First-principles data

When tetragonal BaPbUCoO6 (P4/nmm) is calculated with DFT (PBEsol) (remark: doubtful), the net magnetization is 0.29 Bohr magnetons per atom.
We ran EAM (force field) on tetragonal Ta2Ag9Ni (P4/mmm) (fixed Ta2Pt9Ni cell) and found that its C11 is 210.1 GPa, its C12 is 213.6 GPa, its C13 is 186.1 GPa, its C33 is 213.1 GPa and its C44 is 92.67 GPa.
We ran r2SCAN meta-GGA on Sc5Fe4Ga (P4/mmm) and found that its enthalpy of formation is -0.09 eV/atom.
We ran r2SCAN meta-GGA on orthorhombic Ta2RuPt (Cmmm) (+1.6% uniaxial deformation along [001]) and found that its mean atomic volume is 16.1 Å³/atom.
We ran r2SCAN meta-GGA on cubic Sc2Zr2O7 (Fd-3m) and found that its density ρ is 4.786 g/cm3, its mean NN distance is 2.107 Å, its unit cell dimension a is 10.22 Å and its ⟨d⟩ from the Zr site to its 6 NNs is 2.067 Å.
We ran BEEF-vdW on trigonal Pb2In2S3Po2 (P-3m1) (+2.4% biaxial (0001) strain at constant perpendicular cell length) and found that its theoretical min. direct gap is 0.156 eV.
When rhombohedral CuGaSi2O6 (R3) (+2% biaxial (0001) strain at constant perpendicular cell length) is calculated with HSE06 hybrid DFT, the theoretical band gap is 2.06 eV.
We ran r2SCAN meta-GGA on orthorhombic HfWTi2Si4 (Pmm2) (at 3 gigapascals) and found that its unit cell dimension a is 3.042 Å, its b is 8.166 Å, its c-axis length is 4.879 Å, its density ρ is 7.815 g/cm3, its mean NN distance is 2.611 Å and its minimum first-shell distance around Ti is 2.574 Å.
When trigonal W3ZrS7Te (P3m1) (+1.6% biaxial (0001) strain at constant perpendicular cell length) is calculated with r²SCAN+D3(BJ), the mean NN distance is 2.487 Å, the minimum first-shell distance around S is 2.427 Å and the distance from sulfur to the furthest atom in its first coordination sphere is 2.527 Å.
When monoclinic TlTiSe2 (C2/c) is calculated with vdW-DF-C09, the net magnetization is 0.25 Bohr magnetons per atom.
When rhombohedral NaAlS2 (R-3m) is calculated with WC (remark: doubtful), the hole effective mass (harmonic mean over directions) is 0.745 m_0.
When monoclinic Cd2Zn4SSe5 (Cm) is calculated with HSE06 hybrid DFT, the enthalpy of formation is -0.83 eV/atom.